compound & symmetry & case & method & remark & result \\
\hline
antimony-doped MoTe$_{2}$ with a dopant concentration of 10^20.1 cm⁻³, grown at 800 °C and anion share 0 & - & - & VASP (PBEsol with hybrid band edges) & an upper limit & log10 of the compensating charge per cm³ 12 \\
Ba$_{2}$NbO$_{4}$ & I4/mmm, #139 & - & r2SCAN+rVV10 & - & formation energy -3.1 eV per atom \\
diamond (C) containing 10^19 Be atoms/cm³, synthesized in 10^−1 bar of hydrogen at 1100 °C and subsequently heat-treated at 600 °C & - & - & VASP (PBEsol) & hydrogen from H2 or its compound with the anion, whichever gives it the lower chemical potential; an upper limit & log10 of the compensating charge per cm³ 12; log10 of the solubility per cm³ 10.00 \\
4H-SiC cell with 1 extra Al, 3 extra C and 3 missing Si (structure no. 972022) & - & - & our DFT code (PBEsol) & - & energy from the start -11.45 eV \\
S in Al45In3N48 & - & - & HSE (32% exact exchange) & - & energy over the unstrained binaries 39 meV per cation \\
defect of charge −1 in silicon comprising 2 added Na, 1 added H and 1 missing Si (geometry 498312) & - & - & r²SCAN & - & energy from the start -1.23 eV \\
CaSnAs$_{2}$ & I4/mcm, #140 & - & r2SCAN+rVV10 & - & formation energy -0.7 eV per atom \\
Ru: the Ru(0001) surface with 1 Cu, 1 O and 1 H added, structure 0dc787 & - & - & our DFT code (PBEsol) & - & energy from the start -0.60 eV \\
LiTl$_{2}$InCl$_{6}$ & I4/m, #87 & - & perturbation theory for the dielectric response (r2SCAN) & - & electronic permittivity behind the polarons 3.68 \\
Rh$_{2}$GeBi & P2$_{1}$/c, #14 & - & r²SCAN & - & magnetic moment 0.0 μB per atom \\
MgZn2-type ScRe$_{2}$ & - & - & GGA-PBE & - & magnetic moment 0.0 μB per atom \\
ErZrRu$_{2}$ & P4/mmm, #123 & (001)-oriented surface & PET-MAD & - & transition-state energy for splitting N2 by a learned potential, which relaxed the structures -0.02 eV; adsorption energy of whole N2 by a learned potential, which relaxed the structures -1.08 eV; energy of N2's fragments side by side by a learned potential, which relaxed the structures -0.55 eV \\